Calculated properties

compound & space group & system & method & result \\
\hline
TaNb$_4$VC$_3$ & P3m1, trigonal & - & LDA & density of electronic states g(E) within roughly 0.4 eV on either side of the Fermi level 0.536 states/eV per atom \\
Ta$_3$Pt & Pm$\bar{3}$n, cubic & Cu incorporated on the Pt sublattice, 1/8 substitution & r2SCAN & density of electronic states g(E) within roughly 0.4 eV on either side of the Fermi level 0.908 states/eV per atom \\
TiMnIr$_2$Co$_2$Al$_2$ & P$\bar{4}$m2, tetragonal & neutral Co-on-Ti antisite, calculated in a cell of 32 atoms & OFR2 & density of electronic states g(E) within roughly 0.4 eV on either side of the Fermi level 0.382 states/eV per atom; spin polarisation in the vicinity of the Fermi level 37.06 %; net μ$_{spin}$ per cell 23.06 μ_B; maximum local spin moment 3.270 μ_B \\
ZrNi$_5$As & P4/mmm, tetragonal & neutral vacant As site, calculated in a cell of 28 atoms & HSE06 & density of electronic states g(E) within roughly 0.4 eV on either side of the Fermi level 0.186 states/eV per atom \\